Relaxed structures from a DFT study of PdSi (Pnma); MnP-type structure, axes b < a < c, in shear on (010) along [100]

They can include metastable forms, forms that only their symmetry keeps from distorting, and reference structures, such as a clean host or a free molecule. Many lattices were held, and may come from another functional.

The crystal (PdSi), relaxed in r2SCAN with its shear strain held at 1.4% and its other strains free:
{"group": "P2_1/c", "cell": {"a": 3.456, "b": 6.127, "c": 5.58, "beta": 90.8}, "sites": [["Pd", "4e", 0.2492, 0.6912, 0.4973], ["Si", "4e", 0.2494, 0.0725, 0.3241]]}

The crystal (PdSi), relaxed in r2SCAN with its shear strain held at 3.5% and its other strains free:
{"group": "P2_1/c", "cell": {"a": 3.464, "b": 6.122, "c": 5.58, "beta": 92.0}, "sites": [["Pd", "4e", 0.2517, 0.1911, 0.5024], ["Si", "4e", 0.2518, 0.5726, 0.6756]]}

The crystal (PdSi), relaxed in r2SCAN with its shear strain held at 7% and its other strains free:
{"group": "P2_1/c", "cell": {"a": 3.494, "b": 6.102, "c": 5.58, "beta": 93.97}, "sites": [["Pd", "4e", 0.2465, 0.6909, 0.4991], ["Si", "4e", 0.2458, 0.0733, 0.3257]]}

The crystal (PdSi), relaxed in r2SCAN with its shear strain held at 10.5% and its other strains free:
{"group": "P2_1/c", "cell": {"a": 3.533, "b": 6.076, "c": 5.589, "beta": 95.89}, "sites": [["Pd", "4e", 0.2443, 0.6906, 0.5018], ["Si", "4e", 0.2422, 0.0739, 0.328]]}

The crystal (PdSi), relaxed in r2SCAN with its shear strain held at 14% and its other strains free:
{"group": "P2_1/c", "cell": {"a": 3.579, "b": 6.045, "c": 5.606, "beta": 97.77}, "sites": [["Pd", "4e", 0.258, 0.1903, 0.4947], ["Si", "4e", 0.2625, 0.5744, 0.6687]]}

The crystal (PdSi), relaxed in r2SCAN with its shear strain held at 17.5% and its other strains free:
{"group": "P2_1/c", "cell": {"a": 3.629, "b": 6.009, "c": 5.632, "beta": 99.59}, "sites": [["Pd", "4e", 0.2397, 0.6898, 0.009], ["Si", "4e", 0.2321, 0.075, 0.8355]]}

The crystal (PdSi), relaxed in r2SCAN with its shear strain held at 24.5% and its other strains free:
{"group": "P2_1/c", "cell": {"a": 3.728, "b": 5.943, "c": 5.694, "beta": 103.12}, "sites": [["Pd", "4e", 0.2371, 0.6883, 0.5159], ["Si", "4e", 0.2208, 0.0758, 0.3443]]}

The crystal (PdSi), relaxed in r2SCAN with its shear strain held at 28% and its other strains free:
{"group": "P2_1/c", "cell": {"a": 3.785, "b": 5.9, "c": 5.713, "beta": 104.8}, "sites": [["Pd", "4e", 0.2387, 0.6867, 0.5197], ["Si", "4e", 0.2147, 0.077, 0.3494]]}

The crystal (PdSi), relaxed in r2SCAN with its shear strain held at 21% and its other strains free:
{"group": "P2_1/c", "cell": {"a": 3.678, "b": 5.977, "c": 5.662, "beta": 101.38}, "sites": [["Pd", "4e", 0.2382, 0.689, 0.5126], ["Si", "4e", 0.2263, 0.0753, 0.3401]]}

The crystal (PdSi), relaxed in PBEsol with its shear strain held at 1.4% and its other strains free:
{"group": "P2_1/c", "cell": {"a": 3.444, "b": 6.082, "c": 5.557, "beta": 90.8}, "sites": [["Pd", "4e", 0.2504, 0.1898, 0.5051], ["Si", "4e", 0.2506, 0.5742, 0.6766]]}

The crystal (PdSi), relaxed in PBEsol with its shear strain held at 3.5% and its other strains free:
{"group": "P2_1/c", "cell": {"a": 3.454, "b": 6.076, "c": 5.555, "beta": 92.0}, "sites": [["Pd", "4e", 0.2492, 0.6897, 0.4953], ["Si", "4e", 0.248, 0.0744, 0.3238]]}

The crystal (PdSi), relaxed in PBEsol with its shear strain held at 7% and its other strains free:
{"group": "P2_1/c", "cell": {"a": 3.488, "b": 6.053, "c": 5.549, "beta": 93.96}, "sites": [["Pd", "4e", 0.2483, 0.6893, 0.9967], ["Si", "4e", 0.2455, 0.0753, 0.8251]]}

The crystal (PdSi), relaxed in PBEsol with its shear strain held at 10.5% and its other strains free:
{"group": "P2_1/c", "cell": {"a": 3.536, "b": 6.021, "c": 5.546, "beta": 95.87}, "sites": [["Pd", "4e", 0.2473, 0.6888, 0.9989], ["Si", "4e", 0.2421, 0.0766, 0.8273]]}

The crystal (PdSi), relaxed in PBEsol with its shear strain held at 14% and its other strains free:
{"group": "P2_1/c", "cell": {"a": 3.591, "b": 5.981, "c": 5.55, "beta": 97.71}, "sites": [["Pd", "4e", 0.2463, 0.6881, 0.0023], ["Si", "4e", 0.2371, 0.0778, 0.8307]]}

The crystal (PdSi), relaxed in PBEsol with its shear strain held at 17.5% and its other strains free:
{"group": "P2_1/c", "cell": {"a": 3.653, "b": 5.935, "c": 5.557, "beta": 99.49}, "sites": [["Pd", "4e", 0.2458, 0.687, 0.0061], ["Si", "4e", 0.2312, 0.0793, 0.8355]]}

The crystal (PdSi), relaxed in PBEsol with its shear strain held at 21% and its other strains free:
{"group": "P2_1/c", "cell": {"a": 3.72, "b": 5.881, "c": 5.567, "beta": 101.21}, "sites": [["Pd", "4e", 0.2457, 0.6857, 0.51], ["Si", "4e", 0.225, 0.0811, 0.3408]]}

The crystal (PdSi), relaxed in PBEsol with its shear strain held at 24.5% and its other strains free:
{"group": "P2_1/c", "cell": {"a": 3.794, "b": 5.808, "c": 5.579, "beta": 102.84}, "sites": [["Pd", "4e", 0.247, 0.684, 0.514], ["Si", "4e", 0.2186, 0.084, 0.3464]]}

The crystal (PdSi), relaxed in PBEsol with its shear strain held at 19.11% and its other strains free:
{"group": "P2_1/c", "cell": {"a": 3.684, "b": 5.91, "c": 5.56, "beta": 100.29}, "sites": [["Pd", "4e", 0.2457, 0.6864, 0.5079], ["Si", "4e", 0.2282, 0.0802, 0.3379]]}

The crystal (PdSi), relaxed in RPBE with its shear strain held at 1.4% and its other strains free:
{"group": "P2_1/c", "cell": {"a": 3.468, "b": 6.235, "c": 5.667, "beta": 90.8}, "sites": [["Pd", "4e", 0.2494, 0.6913, 0.9967], ["Si", "4e", 0.2495, 0.0711, 0.8237]]}

The crystal (PdSi), relaxed in RPBE with its shear strain held at 3.5% and its other strains free:
{"group": "P2_1/c", "cell": {"a": 3.477, "b": 6.229, "c": 5.667, "beta": 92.0}, "sites": [["Pd", "4e", 0.2484, 0.6913, 0.4972], ["Si", "4e", 0.2482, 0.0713, 0.3241]]}

The crystal (PdSi), relaxed in RPBE with its shear strain held at 7% and its other strains free:
{"group": "P2_1/c", "cell": {"a": 3.509, "b": 6.208, "c": 5.665, "beta": 93.97}, "sites": [["Pd", "4e", 0.2467, 0.691, 0.9986], ["Si", "4e", 0.2457, 0.072, 0.8253]]}

The crystal (PdSi), relaxed in RPBE with its shear strain held at 10.5% and its other strains free:
{"group": "P2_1/c", "cell": {"a": 3.554, "b": 6.176, "c": 5.669, "beta": 95.88}, "sites": [["Pd", "4e", 0.2448, 0.6907, 0.0013], ["Si", "4e", 0.2421, 0.073, 0.8276]]}

The crystal (PdSi), relaxed in RPBE with its shear strain held at 14% and its other strains free:
{"group": "P2_1/c", "cell": {"a": 3.605, "b": 6.142, "c": 5.682, "beta": 97.74}, "sites": [["Pd", "4e", 0.243, 0.6903, 0.0048], ["Si", "4e", 0.2372, 0.0738, 0.8309]]}

The crystal (PdSi), relaxed in RPBE with its shear strain held at 17.5% and its other strains free:
{"group": "P2_1/c", "cell": {"a": 3.657, "b": 6.106, "c": 5.704, "beta": 99.55}, "sites": [["Pd", "4e", 0.241, 0.6897, 0.0087], ["Si", "4e", 0.2316, 0.0744, 0.835]]}

The crystal (PdSi), relaxed in RPBE with its shear strain held at 24.5% and its other strains free:
{"group": "P2_1/c", "cell": {"a": 3.767, "b": 6.03, "c": 5.759, "beta": 103.03}, "sites": [["Pd", "4e", 0.2393, 0.6881, 0.0162], ["Si", "4e", 0.2199, 0.0759, 0.8439]]}

The crystal (PdSi), relaxed in RPBE with its shear strain held at 21% and its other strains free:
{"group": "P2_1/c", "cell": {"a": 3.712, "b": 6.07, "c": 5.729, "beta": 101.31}, "sites": [["Pd", "4e", 0.2603, 0.1889, 0.4875], ["Si", "4e", 0.2744, 0.5751, 0.6604]]}

The crystal (PdSi), relaxed in RPBE with its shear strain held at 19.25% and its other strains free:
{"group": "P2_1/c", "cell": {"a": 3.683, "b": 6.088, "c": 5.718, "beta": 100.44}, "sites": [["Pd", "4e", 0.2402, 0.6893, 0.0106], ["Si", "4e", 0.2286, 0.0746, 0.8373]]}
